## CdI2-type SnSe₂, 2D sheet, 1-layer slab
DFT-LDA results
hole conductivity effective mass (directional harmonic mean): 0.353 m0

## HfGe₂SiO₈ (space group P2, No. 3), neutral vacant O site (Va_O) (next to 1 Ge, 1 Hf and 1 Si), supercell size: 24 atoms, reference: pure elements
RPBE results
remark: doubtful: it includes the strain energy of another functional's geometry
energy of formation: 4.8 eV

## rocksalt LaSb (space group Fm3̄m, No. 225)
rev-vdW-DF2 results
remark: doubtful: it includes the strain energy of another functional's geometry
formation energy: -1.3 eV per atom
expt.: formation enthalpy -1.54 eV/atom (NaCl type)

## Ta2CuAl (space group Pmmm), neutral O interstitial, 32-atom cell
DFT (PBEsol) results
maximum host-atom displacement: 0.379 Å

## TiZrSnSiO8 (space group P-1)
DFT (PBE) results
Zr–neighbour distance averaged over the 6 closest atoms: 2.094 Å

## ordered Hf₀.₂₅Ti₀.₇₅ (space group P4/mmm, No. 123), (110) slab, thickness t = 6.4 Å
DFT (PBE) results
specific surface energy: 1.6 J/m²

## Ti₂Ag (space group I4/mmm, No. 139), (110) slab, thickness t = 4.0 Å
DFT (PBE) results
density of states within about 0.2 eV of the Fermi energy: 1.482 states/eV per atom

## wurtzite BP, (101̄0) slab, thickness t = 13.8 Å
DFT (PBE) results
E_vac − E_VBM: 5.0 eV

## wurtzite MgTe, (101̄0) slab, thickness t = 16.0 Å
PW91 results
remark: doubtful: it includes the strain energy of another functional's geometry
specific surface energy: 0.3 J/m²

## C15 CaPd₂, neutral vacant Pd site (Va_Pd), supercell size: 24 atoms, chemical potential limit: Pd-rich
DFT (PBEsol) results
energy of formation: 1.9 eV

## ordered NiGe₀.₂₅Si₀.₇₅ (space group R3, No. 146)
DFT (PBEsol) results
density of states within about 0.4 eV of the Fermi energy: 0.382 states/eV per atom

## ordered Sc₀.₇₅In₀.₂₅N (space group I4/mmm, No. 139), (100) slab, thickness t = 4.5 Å
r2SCAN meta-GGA results
conduction band minimum below the vacuum level: 2.4 eV

## ZrSe2 (space group Pca21), (100) surface, 10.0 Å film
DFT (PBEsol) results
specific surface energy: 0.9 J/m²

## Al₃GaAs₃Sb (space group Pm, No. 6)
DFT (PBEsol) results
formation energy: -0.3 eV per atom

## SnGe3O8 (space group C2/m)
r2SCAN meta-GGA results
conduction-band effective mass: 0.24 m0

## Fe2CoNi2 (space group Imm2)
EAM (force field) results
V/N: 11 Å³ per atom

## hexagonal-diamond Ge (space group P6₃/mmc, No. 194), (112̄0) slab, hydrogen-terminated film, 10.0 Å thick
HSE06 hybrid DFT results
calculated energy gap: 1.7 eV

## LiCu3Al4O8 (space group C2), neutral O vacancy (site 1 of 4), 32-atom cell, from the pure elements
DFT (PBEsol) results
energy of formation: 4.2 eV

## Co₆MoSi₆ (space group P6/mmm, No. 191), (101̄1) slab, thickness t = 11.0 Å
DFT (PBE) results
electron work function: 4.9 eV

## HfO2 (space group P42/nmc), (100) surface, 7.1 Å film
DFT (PBEsol) results
conduction band minimum below the vacuum level: 2.2 eV
expt.: HfO2 (phase not stated): electron affinity 2.5 eV

## AlB2-type VB₂
WC results
density of states within about 0.4 eV of the Fermi energy: 0.388 states/eV per atom

## Rb₂GeS₃ (space group C2/m, No. 12), Br-for-S substitution (Br_S) (site 1 of 3), doped with 5.56% bromine
DFT (PBEsol) results
net spin magnetization integrated over the cell: 1 μ_B
maximum local spin moment: 0.161 μ_B

## D022 NbAl₃, (100) slab, thickness t = 3.8 Å
r2SCAN meta-GGA results
specific surface energy: 2.2 J/m²

## ordered Ta₀.₅Nb₀.₅P (space group Cm, No. 8)
PW91 results
calculated gap between the highest occupied and lowest unoccupied levels: 0.000 eV